Simulation summary

At the r²SCAN level, Y2RhPd (Pmc21, No. 26) shows an imaginary part of the interband dielectric function at 0.5 eV of 50, an imaginary part of the interband dielectric function at 0.75 eV of 39, an imaginary part of the interband dielectric function at 1 eV of 35, an imaginary part of the interband dielectric function at 1.25 eV of 31, an imaginary part of the interband dielectric function at 1.5 eV of 24 and an imaginary part of the interband dielectric function at 2 eV of 17.
At the r²SCAN level, NdPd2Si (Pnma, No. 62) shows an imaginary part of the interband dielectric function at 0.5 eV of 46, an imaginary part of the interband dielectric function at 0.75 eV of 36, an imaginary part of the interband dielectric function at 1 eV of 32, an imaginary part of the interband dielectric function at 1.25 eV of 26, an imaginary part of the interband dielectric function at 1.5 eV of 27 and an imaginary part of the interband dielectric function at 2 eV of 20.
At the r²SCAN level, ThPa2Fe (Cmcm) shows an imaginary part of the interband dielectric function at 0.5 eV of 152, an imaginary part of the interband dielectric function at 0.75 eV of 97, an imaginary part of the interband dielectric function at 1 eV of 65, an imaginary part of the interband dielectric function at 1.25 eV of 56, an imaginary part of the interband dielectric function at 1.5 eV of 46 and an imaginary part of the interband dielectric function at 2 eV of 35.
At the r²SCAN level, LaMgPd (Pmma, No. 51) shows an imaginary part of the interband dielectric function at 0.5 eV of 97, an imaginary part of the interband dielectric function at 0.75 eV of 59, an imaginary part of the interband dielectric function at 1 eV of 33, an imaginary part of the interband dielectric function at 1.25 eV of 26, an imaginary part of the interband dielectric function at 1.5 eV of 21 and an imaginary part of the interband dielectric function at 2 eV of 15.
According to r²SCAN, ZrTa4Ir5 (P4/mmm, No. 123) has an imaginary part of the interband dielectric function at 3 eV of 26 and an imaginary part of the interband dielectric function at 5 eV of 14.
At the r²SCAN level, Ta4AuC2S (P-6m2, No. 187) shows an imaginary part of the interband dielectric function at 3 eV of 12 and an imaginary part of the interband dielectric function at 5 eV of 11.
According to r²SCAN, YCoGa6 (P4/mmm, No. 123) has an imaginary part of the interband dielectric function at 0.5 eV of 76, an imaginary part of the interband dielectric function at 0.75 eV of 42, an imaginary part of the interband dielectric function at 1 eV of 26, an imaginary part of the interband dielectric function at 1.25 eV of 20, an imaginary part of the interband dielectric function at 1.5 eV of 25 and an imaginary part of the interband dielectric function at 2 eV of 27.
According to r²SCAN, HfIrSn (P-62m) has an imaginary part of the interband dielectric function at 3 eV of 20 and an imaginary part of the interband dielectric function at 5 eV of 15.